Simulation summary

compound & system & method & remark & result \\
\hline
F⁻-induced rupture of the Si-O linkage in the Si(CF$_3$)(OH)$_2$-OSiH$_3$ cluster (a model of a low-k film or a silane monolayer) in aqueous solution & associative pathway, 3 additional explicit waters, etchant concentration 1 mol/L & PBE0-D3(BJ)/SMD//B3LYP-D4 & this method missed its lab check; the change with temperature is unreliable & log10 of the Eyring rate per bond in s⁻¹ (80 °C, 1 mol/L of etchant) 2.4 \\
elementary step cyclo[C(CH$_2$CH$_3$)CH(O)CHCHCH]* → (EtCp)* + O* over Rh(100) & - & rev-vdW-DF2 & this method missed its lab check & activation barrier from the adsorbed reactant 0.68 eV \\
a regular As-As bond near the interface of Al2O3 on As-terminated In0.5Ga0.5As(001) & 1.2 Å into the In0.5Ga0.5As from interface 1, the upper As-terminated (001) face of In0.5Ga0.5As against Al2O3, total charge 0, reaction: among the atoms of As-As + HCl, a step that breaks As-As and As-H and forms As-As and As-H & HISS + transition-state theory with a kT/h prefactor & one path at one site in one model; a more direct path may be much lower; not checked against measurements & log10 of the zero-point-corrected forward rate per second (at 125 °C) -9.6; log10 of the zero-point-corrected forward rate per second (at 400 °C) -0.2; log10 of the zero-point-corrected reverse rate per second (at 125 °C) -20.1; log10 of the zero-point-corrected reverse rate per second (at 400 °C) -6.4 \\
OH-terminated α-cristobalite SiO$_2$(101) with 4.9 single Si-OH groups per nm² & band of the Si-O stretch of OH bonded to Si (the higher in wavenumber of 2 such; one mode per cell) at the reacting site after the step O-H* + Hf(MeCp)2Me(OMe) → O-Hf(MeCp)Me(OMe)* + MeCpH, 1.6 nm² surface cell & PBEsol & not checked against measurements; the product may have lower forms; rough, from few k-points & infrared intensity (per cell, summed over both in-plane directions) 140 km/mol \\